DFT results

Formula; Space group; Functional; Result; observed
rutile ZnF2; No. 136; GGA-PBEsol; calculated Eg 3.38 eV; band gap = 7.0 eV
In6Ga6TeS2Se9; No. 157; PET-MAD-S 1.6+D3(BJ) (machine-learned potential); average volume per atom 27.0 A^3/atom; -